DFT results

otherwise adsorbate-free Si(001)-(2×1), reaction CH3* + H* → CH4(g) (recombinative desorption) at neighbouring atoms of two dimers in one row (Si-CH3 and Ge-H), 2.36 nm² cell by transition-state theory on HSE06-D3(BJ)//r2SCAN+rVV10 (remark: r2SCAN+rVV10 missed its lab check on barriers) -> base-10 logarithm of the barrier-crossing rate constant in s⁻¹ at 400 °C -5.8, base-10 logarithm of the barrier-crossing rate constant in s⁻¹ at 600 °C -1.5, base-10 logarithm of the barrier-crossing rate constant in s⁻¹ at 800 °C 1.2, base-10 logarithm of the barrier-crossing rate constant in s⁻¹ at 1000 °C 3.1
gaseous IrMeCl2, name: dichloro(methyl)iridium by PBE0-D3(BJ)//ωB97X-D3(BJ) (remark: the singlet is spin-contaminated, so the true gap is probably about twice this) -> S–T gap E_singlet − E_triplet (without ZPVE) 0.29 eV
t-phase HfO₂ (P42/nmc) with 12.5% Sc (cation-site basis) and 3.12% compensating O vacancies (O-site basis), clamped to the polar phase's (111) plane at -2% biaxial strain, in its own lowest orientation, one quasi-random Hf28Sc4O62 cell by r2SCAN+rVV10 (remark: not checked against measurements; the tetragonal cell is distorted, and is tetragonal only on average) -> mean optical dielectric constant 4.69
NiAl (Pm-3m), Cl trapped at a vacancy of Al, Cl next to 8 Ni and 5 Al by r2SCAN -> Cl vibrational energy ħω (lowest of three modes, frozen host lattice) 18 meV, intermediate ħω of the three localized Cl modes in a rigid host lattice 18 meV, highest Cl vibrational frequency ħω in the rigid-lattice approximation 18 meV
ZnInGaO4 (R3m), vacancy on In's site, ordered model, charge -3 by HSE06 (remark: its small supercell probably lowers the symmetry; a lower structure may have been missed; this charge state may not be the stable one) -> d(vacancy–O) for the closest O 2.42 angstrom, radial distance r from the vacancy to the 2nd to 3rd nearest of its neighbouring O atoms 2.44 angstrom, separation between the vacancy and its 4th closest O atom 2.46 angstrom, distance of the 5th through 6th closest oxygen atoms from the vacancy center 2.48 angstrom
bare NiSi(010), in the setting Pnma, whose b is the shortest axis, C atom (in C10H10Ru; bonded to 2 C and Ru, and to Si of the surface) of reacted RuCp2 (rearranged), coverage 0.89 per nm² by r2SCAN ΔSCF on r2SCAN+rVV10 geometries (remark: not checked against measurements; the thin slab distorts; the surface is metastable, as it has a lower form; other products may be lower) -> vacuum-referenced C 1s binding-energy shift (work function of the adsorbate-free surface added) vs. C bonded to H, 2 C and Ru in gas-phase bis(cyclopentadienyl)ruthenium -0.84 eV, initial-state part of the C 1s shift (relative to C bonded to H, 2 C and Ru in gaseous RuCp2, after adding the adsorbate-free surface's work function) 1.69 eV, final-state (screening) part of the C 1s shift (relative to C bonded to H, 2 C and Ru in gaseous RuCp2, after adding the adsorbate-free surface's work function) -2.53 eV
β-phase Ga₂O₃ (C2/m) doped on Ga sites to Mo/(Mo + Ga) = 2.5 at.% (9.5×10²⁰ Mo atoms/cm³), periodic array of neutral dopants, site beside 6 O, at the undoped r2SCAN lattice, no spin-orbit coupling by LAK on r2SCAN geometries (remark: not checked against measurements; one dopant per cell can't show mixed charge states) -> free carriers per dopant in the host bands 0.00
a free-standing (111) film of 8 cation layers cut from polar orthorhombic (Pca21) ZrO2, polar axis c, in-plane lattice relaxed, with areas as cut, bare by r2SCAN+rVV10 (remark: not checked against measurements) -> lower principal in-plane strain from the bulk's lattice (positive if tensile) -0.85 %, higher principal in-plane strain from the bulk's lattice (positive if tensile) -0.24 %
diamond cubic Si (Fd-3m), Ge on Si's site next to interstitial H, net spin 1 μB at charge 0 and 0 μB at charge -1, in a metastable form at charge 0 by HISS + one-dimensional multiphonon theory with HSE06 coupling (remark: one charge is never the lowest (negative U); other routes probably dominate; such values missed their lab check badly, and real capture can be far faster) -> direct multiphonon-emission cross section for conduction-band electron capture at 300 K, q = 0 1e-22 cm²
an isolated pair of neutral As and Y atoms, lowest electronic state found, head-on collision, by centre-of-mass energy by scalar-relativistic LDA (remark: not checked against measurements) -> turning-point distance for a collision energy of 1 eV 1.848 angstrom, turning-point distance for a collision energy of 3 eV 1.777 angstrom, turning-point distance for a collision energy of 10 eV 1.612 angstrom, turning-point distance for a collision energy of 30 eV 1.387 angstrom, turning-point distance for a collision energy of 100 eV 1.106 angstrom, turning-point distance for a collision energy of 300 eV 0.848 angstrom
clean W(110) surface, N atom (in C6H18HfN3; bonded to 2 C and Hf, and to W of the surface; one of 2 alike) of the adsorbed product of the step Hf(NMe2)4 → Hf(NMe2)3* + NMe2*, coverage 0.88 per nm² by RPBE ΔSCF on r2SCAN+rVV10 geometries (remark: not checked against measurements; the product may have lower forms) -> N 1s core-level shift relative to N bonded to 2 C and Hf in gas-phase Hf(NMe2)4 (adsorbate-free surface's work function added) 0.48 eV
gas-phase reaction Rh(acac)(C2H4)2 + NH3 → Rh(NH2)(C2H4)2 + Hacac, acac: acetylacetonato by CCSD(T)//PBE0-D3(BJ) (remark: not checked against measurements) -> reaction enthalpy at 298 K 174.2 kJ/mol
t-phase HfO₂ (P42/nmc) with 3.12% Mn (cation-site basis) and 1.56% compensating O vacancies (O-site basis), stress-free, one quasi-random Hf31MnO63 cell by PBEsol (remark: not checked against measurements; the tetragonal cell is distorted, and is tetragonal only on average; the cell is held, and may deform if free) -> mean optical dielectric constant 5.14
Zn2SnO4 (P4122), C on Zn's site, on the 4a site with 6 O neighbours at a mean 2.13 Å by r2SCAN (remark: a lower state may be missing) -> unpaired electron number in the q = +2 state 0.0, unpaired electron number in the q = +1 state 1
reaction Rh(MeCp)(chd)* → Rh(cyclo[C(CH2)CHCHCHCH])(chd)* + H* on Rh(211), chd: 1,3-cyclohexadiene by harmonic transition-state theory on r2SCAN+rVV10//rev-vdW-DF2 (remark: the same calculation in rev-vdW-DF2 missed its lab check on barriers; the slab's lower magnetic state isn't used) -> base-10 logarithm of the forward reaction rate constant in s⁻¹ at 200 °C 9.4, base-10 logarithm of the forward reaction rate constant in s⁻¹ at 300 °C 10.0, base-10 logarithm of the forward reaction rate constant in s⁻¹ at 400 °C 10.4, log10 of the fraction of gas-phase collisions with the surface that lead to reaction at 300 °C 0.0
dissociative electron attachment to gas-phase Si(SiH₃)F₂ producing SiF₂⁻ and SiH₃ by r2SCAN-D4//ωB97X-D3(BJ) (remark: not checked against measurements) -> thermochemical onset at 0 K 0.88 eV
gas-phase dissociative ionization e⁻ + SiH(NMe2)2 → Si(NMe2)2⁺ + H + 2 e⁻ by PBE0-D3(BJ)//ωB97X-D3(BJ) (remark: not checked against measurements) -> thermochemical onset at 0 K 9.27 eV
process WSCl₃(g) + e⁻ → WSCl₂(g) + Cl⁺(g) + 2e⁻ by ωB97M-V//ωB97X-D3(BJ) (remark: not checked against measurements; a ground state's spin is unsure) -> thermochemical onset at 0 K 16.76 eV
gas-phase reaction WO2I2 + SiH4 → WO2HI + SiH3I by PBE0-D3(BJ) -> absolute wavenumber of the transition state's imaginary normal mode 273 cm-1, RTS(Si-H) for bond breaking 1.705 angstrom, RTS(W-I) for bond breaking 2.844 angstrom, W···H separation in the TS structure for the nascent bond 1.799 angstrom, I···Si separation in the TS structure for the nascent bond 2.806 angstrom
the aqueous oxidation of the Ge-Ge bond of Ge(GeH3)(SiH3)(OH)-GeH3 (a cluster model of SiGe) by H2O2, 3 further explicit waters, etchant at 1 mol/L, an alternative to the lowest path found, one-step oxidation by ωB97M-V/SMD//B3LYP-D4 (remark: this method missed its lab check; probably too high, as this functional overestimates saddles with a long O-O bond; ωB97M-V's barriers for Ge and SiGe are far above those from measured etch rates) -> maximum Gibbs energy rise from the reactants or any minimum to a later transition state at 25 °C 161.9 kJ/mol
gaseous MoO2EtCl⁺, doublet, cation of: chloro(ethyl)dioxomolybdenum by ωB97X-D3(BJ) -> zero-point energy 1.910 eV
clean TiN(100), reaction [C4H10O3P]* + Ru(chd)(CO)3 → [C4H10O3P]Ru(chd)(CO)2* + CO (Ru(chd)(CO)3 = tricarbonyl(1,3-cyclohexadiene)ruthenium) at a full inhibitor layer of butylphosphonic acid (bound by BuPO3H2 → PC4H10O3* + ½ H2; 5.6 per nm²), 1.78 nm² cell by rev-vdW-DF2//r2SCAN+rVV10 (remark: not checked against measurements; from a constrained structure, not a true saddle) -> saddle-point energy relative to the isolated reactants 8.10 eV
electron-induced dipolar dissociation of gaseous NiHCl into H⁻ and NiCl⁺ by CCSD(T)//ωB97X-D3(BJ) (remark: not checked against measurements) -> thermochemical onset at 0 K 10.92 eV
amorphous InGaZnO_x (In/Ga/Zn molar ratio 3/2/1), O atom (bonded to 3 In and 1 Ga; 3.94 Å from the defect) at an O vacancy holding one H (charge +1; as H on metal; the missing O was bonded to 3 In and 1 Ga; nearest metals Ga at 2.1 Å, In at 2.2 Å, In at 2.3 Å, In at 2.6 Å and Zn at 3.6 Å) by r2SCAN (remark: not checked against measurements; a learned potential made the glass; without the cell's charged background, about 0.2 eV higher per unit of positive charge; with the core hole its sign may differ) -> O 1s binding energy shift in the initial-state approximation, relative to the O mean in the pristine film 0.35 eV, defect-induced initial-state shift in the O 1s binding energy of the same atom 0.15 eV